Formula & Symmetry & Case & Method & Remark & Result \\
\hline
m-HfO₂ & - & defect pair of a C-for-O substitution and a La-for-Hf substitution, charge +3, on the O site with 3 Hf at 2.04 to 2.14 Å, atom: C with 2 O at 1.30 to 1.33 Å and 2 Hf at 2.38 to 2.65 Å, part of the defect & r2SCAN ΔSCF & such values missed their lab check; less sure, as charge may have moved towards the hole & C 1s core-level shift with respect to the carbon interstitial in the +4 charge state -3.12 eV; C 1s XPS shift due to final-state effects (referenced to interstitial carbon in the +4 charge state) -0.57 eV \\
bare monoclinic ZrO2(-111) & - & band of the Hf-Cl stretch of Cl bonded to Hf (one mode per cell) at the reacting site before the step HfCl3* → HfCl2* + Cl* (earlier: HfCl4 dissociates at its bond to Cl), 1.3 nm² cell & rev-vdW-DF2 & such values missed their lab check in r2SCAN+rVV10 & harmonic frequency ω 384 1/cm \\
polar Pca2₁ phase of HfO₂ with 6.25 cat.% Gd and compensating vacancies on 1.56% of O sites & - & film orientation (001), biaxial strain +2%, one Hf₃₀Gd₂O₆₃ SQS, switching path: uniform, polar ↔ spacer layer swap & DFT (LDA) & the same calculation in r2SCAN+rVV10 missed its lab check; probably an upper bound; real films switch at far lower fields & Ec,int from the path's maximum slope, forward direction 28.4 MV/cm; Ec (intrinsic, max. path slope, backward) 25.4 MV/cm \\
orthorhombic NiSi & Pnma, No. 62 & randomly distributed Zr_Si substitutional defects, 12.0 defects per 100 lattice sites, i.e. 24% of the Si sublattice & DFT (PBEsol) & the lattice partly rebuilt itself on relaxing; a cell changed shape, which a film might not allow; not fully relaxed & ρ_calc 6.68 g/cm^3; volumetric strain with respect to the ideal crystal with an equal number of sites (error bar of at least 0.5 percentage points) 7.0 % \\
the reaction Pt(CH3)2(cod)* → Pt(CH3)(cod)* + CH3* on Pt(111) & - & cod: 1,5-cyclooctadiene & harmonic transition-state theory on r2SCAN+rVV10//rev-vdW-DF2 & the same calculation in rev-vdW-DF2 missed its lab check on barriers; it probably has a faster way to split & log10(k1/s⁻¹), forward step, T = 200 °C 7.6; log10(k1/s⁻¹), forward step, T = 300 °C 8.6; log10(k1/s⁻¹), forward step, T = 400 °C 9.3; base-10 logarithm of the per-site reverse rate constant in s⁻¹ at 300 °C and unit coverages 1.9; log10 of the reaction probability per incident gas molecule at 300 °C 0.0 \\
F/Si(100)-(2×1) (1 ML, one F per dimer atom) & - & N atom (in C2H8NSi; bonded to 2 C and Si) of reacted SiH3(NMe2) (split into C2H8FNSi (with F from the slab, with no bond to the surface) and H (on Si)), coverage 0.85 × 10¹⁴ cm⁻² & r2SCAN+rVV10 & other products may be lower & bond distance R(N–C) 1.45 Å; bond distance R(N–Si) 1.69 Å; vertical position with respect to the top non-H surface atom prior to adsorption 2.1 Å \\
hexagonal NbN & P6̄m2, No. 187 & oxygen trapped by the niobium vacancy & DFT (r2SCAN) & not checked against measurements & common logarithm of the vacancy content per matrix atom that puts half of the O in O–vacancy complexes at 100 °C -12.3; common logarithm of the vacancy content per matrix atom that puts half of the O in O–vacancy complexes at 400 °C -7.2; common logarithm of the vacancy content per matrix atom that puts half of the O in O–vacancy complexes at 800 °C -4.9 \\
IrCl(CO)₃* dissociation to Ir(CO)₃* + Cl* on C₂H₅/Ir(111) with 3.9 C₂H₅ species/nm² & - & periodic surface cell of 1.03 square nanometres & optB88-vdW//rev-vdW-DF2 & the same calculation in rev-vdW-DF2 missed its lab check on clean surfaces' barriers; the layer rearranges into a higher form than its reference, and a lower one may exist; an adsorbed state may be short-lived; it may split as it lands; the saddle has no imaginary mode on a rigid slab & activation energy from the adsorbed reactant 0.29 eV \\
amorphous oxide with a metal composition of In:Ga:Zn = 1:3:6 & - & O atom (neighbours Zn at 1.90 Å (which has 2 O), In at 2.07 Å (5 O), In at 2.13 Å (5 O); 3.03 Å from the defect) at an O vacancy holding one H (charge 0; as H on metal; the missing O was bonded to 1 Ga and 3 Zn; nearest metals Zn at 1.5 Å, Zn at 1.9 Å, Zn at 2.3 Å, Ga at 2.5 Å and In at 3.6 Å) & DFT (r2SCAN) & not checked against measurements; a learned potential made the glass; it may ionize in a larger cell; this form is never the stable one in HSE06 & ¹⁷O isotropic hyperfine coupling constant -51.2 MHz; smallest-magnitude principal component of the oxygen-17 hyperfine interaction -43.2 MHz; ¹⁷O hyperfine tensor eigenvalue of second-largest magnitude -43.4 MHz; largest-magnitude principal value of the ¹⁷O hyperfine tensor -67.1 MHz \\
Cu(Me-amd) + NH₂ → Cu(CH₃NC(CH₂)NCH₃) + NH₃ in the gas phase & - & Me-amd: N,N'-dimethylacetamidinate & ωB97M-V//ωB97X-D3(BJ) & - & Eckart transmission coefficient for the highest-energy transition state at 100 °C 1; Eckart transmission coefficient for the highest-energy transition state at 200 °C 1; Eckart transmission coefficient for the highest-energy transition state at 300 °C 1; Eckart transmission coefficient for the highest-energy transition state at 400 °C 1 \\
low quartz (SiO₂) & - & defect pair of a N-for-O substitution and a S-for-O substitution, charge 0, spin 1/2, about C1 symmetry, nucleus: N with 2 Si at 1.68 to 1.69 Å, part of the defect and with the most spin & DD-PBE0 on HSE06 geometries & - & ¹⁴N isotropic hyperfine coupling constant 26.3 MHz; ¹⁴N anisotropic hyperfine constant b (A∥ = a + 2b) 38.1 MHz; CQ(¹⁴N) 5.31 MHz; ∫(ρ↑ − ρ↓) dV over the atom's Voronoi cell 0.812 electrons \\
3C-SiC & F4̄3m, No. 216 & Mn-for-Si substitution, 3C polytype, charge -2, spin 5/2, about Td symmetry, nucleus: C with 4 Si at 1.87 to 1.90 Å, 4.78 Å from the atom with the most spin, mean of 12 alike & DD-PBE0 on HSE06 geometries & - & isotropic ¹³C hyperfine coupling constant 3.05 MHz; dipolar part of the ¹³C hyperfine interaction, (A∥ − A_iso)/2 0.28 MHz; ∫(ρ↑ − ρ↓) dV over the atom's Voronoi cell 0.009 electrons \\
a Ga dangling bond (backed by three N) near the interface of SiO2 on the polar faces of Al0.25Ga0.75N & - & 0.6 Å into the Al0.25Ga0.75N from interface 1, the metal face, (0001), of Al0.25Ga0.75N against SiO2, total charge 0, reaction: among the atoms of Ga-Cl + H2O, a step that breaks Al-Cl and forms Al-O & DFT (r2SCAN) & one path at one site in one model; may include a change elsewhere in the stack; the reactants have a lower arrangement; not checked against measurements & ΔE = E_final − E_initial -1.49 eV \\
β-Si₃N₄(0001) (NH₂: 6.0 nm⁻², NH: 6.0 nm⁻²) & - & etch step (*N)2SiF2 + HCl(g) + H2O(g) → (*N)SiClF2 + *NH + H2O(g) (HCl breaking the Si-N back bond, with H2O as the proton's relay; once the site has reacted with 1 HF; the site also has a dative bond to *NH2), lateral cell size: 1.50 nm² & HSE06-D3(BJ)//r2SCAN+rVV10 & not checked against measurements; a lower adsorbed state, with the proton already passed, may exist & pre-reaction coadsorption energy of the two molecules (negative values indicate binding) -1.02 eV \\
AlN & - & defect pair of an Y-for-Al substitution and interstitial H, Q = 0, S = 1/2, point group ~Cs & PBEsol on HSE06 geometries & this charge is never the stable one & total spin-up minus spin-down population of the Al atoms 0.08 electrons; total spin-up minus spin-down population of the H atoms 0.47 electrons; total spin-up minus spin-down population of the N atoms 0.43 electrons; total spin-up minus spin-down population of the Y atoms 0.02 electrons \\
homogeneous gas-phase silylation step RuCl₄ + SiH₂Cl₂ → Ru(SiHCl₂)Cl₃ + HCl & - & - & ωB97X-D3(BJ) & a ground state's spin is unsure & Ru–Cl bond distance (reacting bond, first reactant) 2.16 Å; first-reactant Mayer bond order for the Ru–Cl bond that undergoes reaction 1.10; Ru partial charge in the first reactant (Hirshfeld scheme) 0.51 e \\
Ni(dmap)2 adsorbed on Al-terminated NiAl(100) & - & dmap: 1-dimethylamino-2-propoxide & detailed balance with unit sticking on r2SCAN+rVV10//rev-vdW-DF2 & the same calculation in rev-vdW-DF2 missed its lab check on binding energies; a bond is so stretched that an adsorbate may be little more than its pieces & desorption rate constant at 200 °C, log10(k/s⁻¹) -43.6; desorption rate constant at 300 °C, log10(k/s⁻¹) -32.8; desorption rate constant at 400 °C, log10(k/s⁻¹) -25.2 \\
Mg in place of Zn paired with a vacancy of O at the 180° domain wall on (21-30) in wurtzite ZnO & - & an IDB* with a kink every 2½ cells, whose step moves those kinks, charge 0, defect at (0.333, 0.667, 0) and (-0.333, 0.333, 0) of the non-polar parent's cell, one defect per 89 Å² of wall & r2SCAN+rVV10 & not checked against measurements & overall activation energy for the domain wall to cross the defect, easier direction 0.659 eV; overall energy barrier for the domain wall to pass the defect, harder direction 0.659 eV; pristine-wall migration barrier for the same area of wall 0.491 eV \\
GaN(0001), with three F for every four top Ga atoms & - & ligand transfer F* + Hhfac → hfac* + HF, which hands hfac to a top Ga atom (originally bonded to 3 N and 3 F), 1.40 nm² cell & r2SCAN+rVV10 & this method missed its lab check on barriers; a higher saddle may lie on the way; other bonds change too; the polar slab has an unscreened field & forward activation barrier starting from the adsorbed reactant 0.44 eV; reverse barrier from the adsorbed products 1.07 eV; overall activation energy with desorption included, taken as the largest climb from any state to a later one 1.48 eV \\
intact Si–N bond near the interface between Si₃N₄ and Si(001) & - & 1.7 Å into the amorphous Si3N4 from interface 2, total charge 0, reaction: among the atoms of Si-N + H2, a step that breaks H-H and forms Si-H and N-H & DFT (r2SCAN) & one path at one site in one model; a more direct path may be much lower; not checked against measurements & forward activation energy 2.43 eV; activation energy for the reverse reaction, Ea,r 1.14 eV \\
SiH2I2 adsorbed on bare wurtzite ZnO(10-10) & - & coverage 0.75 per nm², reacted: split into SiH2I (on O and Zn) and I (on Zn), 1 I-Si bond opened & r2SCAN+rVV10 & not checked against measurements; other products may be lower & adsorption energy of the reacted state relative to the gas-phase molecule (negative if exothermic) -3.29 eV \\
clean TiO₂ anatase (101) & - & ordered monolayer of the carboxylic acid C8H8O2 (R-COOH → RCOO* + H*, R = benzyl, H* on a surface anion), grafting density 5.17 molecules/nm², 2 per simulation cell & rev-vdW-DF2 & this kind of calculation missed its lab check & SAM thickness (uncoated surface's top atom to molecules' top atom, H atoms excluded) 7.4 Å \\
*SiHI → *SiH + *I on Mo₅Si₃(110) (Si-terminated) & - & - & r2SCAN+rVV10//rev-vdW-DF2 & not checked against measurements & energy change of the surface reaction, each species adsorbed on its own -0.71 eV \\
surface reaction MoBr₄(ads) + Si(ads) → MoBr₃(ads) + SiBr(ads) on Mo(110) bearing 10.7 preadsorbed Si per nm² & - & periodic surface cell of 1.12 square nanometres & rev-vdW-DF2 & this method missed its lab check on clean surfaces' barriers; an adsorbed state may be short-lived & reaction barrier referenced to the separately adsorbed reactants 0.35 eV \\